{"compound": "CsCl-type FeTi(110) surface", "system": "4.1 Å film", "method": "DFT-PBEsol", "work function [eV]": 4.3}
{"compound": "NbSe2", "space_group": "P6_3/mmc", "method": "rSCAN", "near-Fermi-level density of states (DOS, window half-width ≈ 0.4 eV) [states/eV per atom]": 0.572}
{"compound": "Ru3Ta(111) surface", "space_group": "Pm-3m", "system": "6.7 Å film", "method": "DFT-PBE", "work function [eV]": 4.9}
{"compound": "NbTaNa2O6", "space_group": "R3", "method": "DFT-PBE", "remark": "doubtful", "hole effective mass (harmonic mean over directions) [m₀]": 3.321}
{"compound": "CuLaOSe(100) surface", "space_group": "P4/nmm", "system": "8.1 Å film", "method": "hybrid DFT (HSE06)", "calculated band-gap energy [eV]": 2.4, "measured": "bulk CuLaOSe (P4/nmm): band gap 2.8 eV (direct)"}
{"compound": "AlSc2N3(100) surface", "space_group": "C2/m", "system": "13.8 Å film", "method": "DFT-PBE", "E_vac − E_VBM [eV]": 4.1}
{"compound": "Bi3SbTe6", "system": "Sb_Bi^0 center (site 3 of 3) in a sheet, 20-atom cell", "method": "DFT-PBE", "thickness t measured between outermost atomic centres [Å]": 7.496, "mean radial shift ⟨Δr⟩ of the defect's first neighbours (negative if inward) [Å]": -0.056, "largest displacement of a host atom [Å]": 0.082}
{"compound": "Si5C3Ge2", "space_group": "R3m", "system": "B_C center (site 3 of 3), 8.33% B", "method": "vdW-DF2", "near-Fermi-level density of states (DOS, window half-width ≈ 0.4 eV) [states/eV per atom]": 0.196}
{"compound": "IrO2", "space_group": "P42/mnm", "method": "DFT (LDA)", "near-Fermi-level density of states (DOS, window half-width ≈ 0.4 eV) [states/eV per atom]": 0.461}
{"compound": "Cd6Te4SSe", "space_group": "Cm", "method": "DFT-PBE", "remark": "doubtful: it includes the strain energy of another functional's geometry", "enthalpy of mixing ΔH_mix from the Cm end members Cd6S5Se and Cd6Te5Se [meV atom⁻¹]": 11.65}
{"compound": "Bi3SbS2Te3Se", "space_group": "Cm", "method": "PET-OMAD-S (machine-learned potential)", "remark": "doubtful: it includes the strain energy of another functional's geometry", "enthalpy of mixing ΔH_mix from the Cm end members Bi3SbS2Te4 and Bi3SbS2Se4 [meV atom⁻¹]": 6.168}
{"compound": "Ga3Zr", "space_group": "I4/mmm", "method": "DFT-PBE", "near-Fermi-level density of states (DOS, window half-width ≈ 0.2 eV) [states/eV per atom]": 0.288, "mean carrier speed at the Fermi energy [10⁵ m/s]": 7.286}
{"compound": "Ga3As2P(100) surface", "space_group": "I-4m2", "system": "4.0 Å film", "method": "PBE0@PBE", "E_vac − E_VBM [eV]": 6.0}
{"compound": "AlCo", "space_group": "P2_13", "system": "Al_Co^0 center, 32-atom cell, Co-rich", "method": "DFT-PBE", "defect formation energy [eV]": 1.2}
{"compound": "α-Ga2O3(0001) surface", "space_group": "R-3c", "system": "6.7 Å film", "method": "HSE06@PBE", "calculated direct gap Eg,dir [eV]": 4.938, "measured": "bulk Ga2O3 (corundum, R-3c): smallest direct gap 5.32 eV"}
{"compound": "GaIn3Se2S2", "space_group": "P3m1", "method": "PBE+D3(BJ)", "cell length a [Å]": 3.889, "lattice parameter c [Å]": 16.21}
{"compound": "ZrSi3O8", "space_group": "Cmmm", "method": "SevenNet-l3i5+D3(BJ) (machine-learned potential)", "ΔEf [eV/atom]": -2.7}
{"compound": "NbTaLiNaO6", "space_group": "C2", "method": "MACE-MPA-0+D3(BJ) (machine-learned potential)", "ΔEf [eV/atom]": -2.7}
{"compound": "C", "space_group": "R-3m", "system": "2D sheet, 3 layers", "method": "rev-vdW-DF2", "avg. NN distance rNN [Å]": 1.423, "thickness t measured between outermost atomic centres [Å]": 6.917, "average spacing between neighboring layers [Å]": 3.458}
{"compound": "TaTiCN(11-20) surface", "space_group": "R3m", "system": "7.7 Å film", "method": "DFT-PBE", "remark": "doubtful: it includes the strain energy of another functional's geometry", "specific surface energy [J/m²]": 3.1}
{"compound": "Al2Zr5C3", "space_group": "C2/m", "system": "V_Al^0 center, 30-atom cell, from the pure elements", "method": "r2SCAN+D3(BJ)-ATM", "remark": "doubtful: it includes the strain energy of another functional's geometry", "defect formation energy [eV]": 2.8}
{"compound": "BiSbSe3", "space_group": "R3m", "system": "2D sheet, 2 layers", "method": "PBE+D3(BJ)", "remark": "doubtful", "electron affinity (EA) [eV]": 5.0}
{"compound": "phenacite-type Ge3N4(0001) surface", "system": "4.7 Å film", "method": "DFT-PBE", "avg. NN distance rNN [Å]": 1.800, "distance between the top and bottom atomic planes of the slab [Å]": 3.829, "separation of the closest pair of atoms [Å]": 1.742}
{"compound": "WHf3O8(100) surface", "space_group": "Cmmm", "system": "10.2 Å film", "method": "DFT-PBE", "specific surface energy [J/m²]": 1.1}
{"compound": "BiI3-type FeCl3", "system": "2D sheet, 2 layers", "method": "rVV10", "remark": "not the ground state", "electron affinity (EA) [eV]": 6.9}
{"compound": "orthorhombic InS", "space_group": "Pnnm", "system": "(010) surface, 16.0 Å film", "method": "DFT-PBEsol", "specific surface energy [J/m²]": 0.8}
{"compound": "SnSe2O6", "space_group": "Pa-3", "system": "Al_Sn center, 1 in 4", "method": "revTPSS", "calculated maximum bandgap in the neighbourhood of the Fermi energy [eV]": 3.362, "calculated HOMO-LUMO energy gap ΔEHL [eV]": 0.000}
{"compound": "PtTe2", "space_group": "P-3m1", "system": "neutral Pt vacancy, 27-atom cell, Te-rich", "method": "PET-OMAD-S (machine-learned potential)", "defect formation energy [eV]": 0.8}
{"compound": "L12 Au3Pt", "space_group": "Pm-3m", "method": "DFT-PBE", "remark": "doubtful", "near-Fermi-level density of states (DOS, window half-width ≈ 0.4 eV) [states/eV per atom]": 0.438, "ΔE_mix vs. Fm-3m Au and Fm-3m Pt [meV atom⁻¹]": 38.87}
{"compound": "Ni3Fe2Mn(001) surface", "space_group": "P2/m", "system": "12.2 Å film", "method": "MEAM (force field)", "specific surface energy [J/m²]": 1.9}
{"compound": "Si2GeSn", "space_group": "R3m", "method": "hybrid DFT (HSE06)", "calculated direct gap Eg,dir [eV]": 0.565}
{"compound": "RuRe", "space_group": "P-3m1", "method": "DFT (LDA)", "near-Fermi-level density of states (DOS, window half-width ≈ 0.2 eV) [states/eV per atom]": 0.787, "mean carrier speed at the Fermi energy [10⁵ m/s]": 5.519}